At the r²SCAN+rVV10 level, FrHS3 (P21) shows an avg. Bader charge (Fr) of 0.84 e, an avg. Bader charge (H) of 0.13 e and an avg. Bader charge (S) of -0.32 e.
According to r2SCAN meta-GGA, calcium platinum gallium silicide (Ca3PtGa3Si2) (P-62m) has an avg. Bader charge (Ca) of 1.34 e, an avg. Bader charge (Pt) of -1.55 e, an avg. Bader charge (Ga) of 0.06 e and an avg. Bader charge (Si) of -1.32 e.
At the r²SCAN+U level, Fe3Te3O9(TeO3) (P2_1/c) shows an avg. Bader charge (Fe) of 1.81 e, an avg. Bader charge (Te) of 2.40 e and an avg. Bader charge (O) of -1.25 e.
At the r2SCAN meta-GGA level, potassium titanium oxide (K2Ti8O17) (C2/m) shows an avg. Bader charge (K) of 0.88 e, an avg. Bader charge (Ti) of 2.32 e and an avg. Bader charge (O) of -1.20 e.
According to r2SCAN meta-GGA, paracostibite CoSbS has an avg. Bader charge (Co) of 0.25 e, an avg. Bader charge (Sb) of 0.47 e and an avg. Bader charge (S) of -0.72 e.
According to r2SCAN meta-GGA, titanium vanadium silicide (Ti4VSi3) (I4/mcm) has an avg. Bader charge (Ti) of 1.14 e, an avg. Bader charge (V) of 0.60 e and an avg. Bader charge (Si) of -1.72 e.
According to r²SCAN+rVV10, NaLiPaI6 (P-31c) has an avg. Bader charge (Na) of 0.87 e, an avg. Bader charge (Li) of 0.91 e, an avg. Bader charge (Pa) of 2.12 e and an avg. Bader charge (I) of -0.65 e.
At the r2SCAN meta-GGA level, dysprosium indium sulfide (Dy3InS6) (Pnnm) shows an avg. Bader charge (Dy) of 1.96 e, an avg. Bader charge (In) of 1.44 e and an avg. Bader charge (S) of -1.22 e.